| formula | case | theory | remark | result |
|---|---|---|---|---|
| V_O–N complex near the a-ZrO₂/a-Al₂O₃ interface | d_int = 0.1 Å (in a-Al₂O₃, from interface #1) | r2SCAN | one site in one model; the defect moves or rebonds away from this site; includes a wider rearrangement of the stack; not checked against measurements | E_bind of N (isolated-atom reference, positive = stable against loss of the atom), E_F at the amorphous ZrO₂ CBM 8.47 eV |
| an O vacancy with added N near the interface of amorphous HfO2 on amorphous SiO2 | 0.8 Å into the amorphous SiO2 from interface 1 | HISS | one site in one model; not checked against measurements | E_bind of N (isolated-atom reference, positive = stable against loss of the atom), same charge +1 with and without the atom 3.97 eV; E_bind of N (isolated-atom reference, positive = stable against loss of the atom), same charge 0 with and without the atom 5.04 eV; energy released on binding a free N atom, with the Fermi level at mid-gap of amorphous HfO₂ 5.89 eV; E_bind of N (isolated-atom reference, positive = stable against loss of the atom), E_F at the amorphous HfO₂ CBM 9.07 eV |
| V_O–N complex near the a-Al₂O₃/a-InGaZnO₄ interface | d_int = 2.0 Å (in a-Al₂O₃, from interface #2) | HISS | one site in one model; a lower structure may be missing; the passivant doesn't stay bonded at the defect; includes a wider rearrangement of the stack; an unsure charge correction; not checked against measurements | E_b(N) at E_F = E_V of a-InGaZnO₄ (vs. free N atom, E_b > 0 means bound) 6.71 eV |
| V_O–N complex near the a-HfO₂/a-In₃GaZn₂O₈ interface | d_int = 6.4 Å (in a-In₃GaZn₂O₈, from interface #1) | HSE06 | one site in one model; a lower structure may be missing; the defect moves or rebonds away from this site; includes a wider rearrangement of the stack; its depth differs with its charge; not checked against measurements | E_b(N) at E_F = E_V of a-In₃GaZn₂O₈ (vs. free N atom, E_b > 0 means bound) 5.39 eV; energy released on binding a free N atom, with the Fermi level at mid-gap of amorphous In₃GaZn₂O₈ 2.06 eV |